Computed values

α-GaN, vacancy-Mn pair (VN–MnGa), charge +2, spin 3/2, about Cs symmetry, nucleus: Ga with 4 N at 1.93 to 1.99 Å, 3.17 Å from the atom with the most spin, mean of 2 alike | PBEsol on HSE06 geometries (remark: may be spin-contaminated) | ⁶⁹Ga quadrupolar coupling constant CQ 11.5 MHz | ∫(ρ↑ − ρ↓) dV over the atom's Voronoi cell 0.011 electrons
beta-Ga2O3 in C2/m, #12, Li-Cl pair (LiGa–ClO), charge 0, spin 1/2, on the Ga site with 4 O at a mean 1.84 Å and the O site with 3 Ga at a mean 1.91 Å, about C1 symmetry, nucleus: Ga with 4 O at 1.83 to 1.86 Å, 3.28 Å from the atom with the most spin | HSE06 (remark: the sign means little, as η is near 1) | ⁶⁹Ga quadrupolar coupling constant CQ 17.9 MHz | nuclear quadrupole coupling asymmetry η 0.90
alpha-quartz SiO2 in P3221, #154, Ga-As pair (GaSi–AsSi), charge -1, spin 1/2, about C1 symmetry, nucleus: Ga with 4 O at 1.80 to 1.82 Å, part of the defect, 3.25 Å from the atom with the most spin | HSE06 (remark: this charge is never the stable one) | ⁶⁹Ga quadrupolar coupling constant CQ 6.96 MHz | nuclear quadrupole coupling asymmetry η 0.40 | ∫(ρ↑ − ρ↓) dV over the atom's Voronoi cell 0.006 electrons | l = 0 projected spin population in the atom's PAW sphere 0.003 electrons | integrated p spin density inside the atomic PAW sphere 0.005 electrons | d-orbital spin population in the atom's PAW sphere 0.001 electrons
α-Al2O3 in R-3c, #167, Ga-F pair (GaAl–FO), charge 0, spin 1/2, about C1 symmetry, nucleus: Ga with 5 O at 1.93 to 2.25 Å, part of the defect and with the most spin | r2SCAN on HSE06 geometries (remark: this charge is never the stable one) | ⁶⁹Ga quadrupolar coupling constant CQ 16.8 MHz | ∫(ρ↑ − ρ↓) dV over the atom's Voronoi cell 0.479 electrons